First-principles data

amorphous In-Zn oxide (In:Zn = 2:1), In atom (bonded to 6 O; 3.80 Å from the defect) at an O vacancy (charge 0; the missing O was bonded to 3 In; nearest metals In at 1.7 Å, In at 1.8 Å, In at 2.8 Å, In at 3.3 Å and In at 3.7 Å) | r²SCAN (remark: such values missed their lab check, which had only other elements; a learned potential made the glass) | QCC C_Q for In-115: 133 MHz | asymmetry parameter of the nuclear quadrupole interaction: 0.78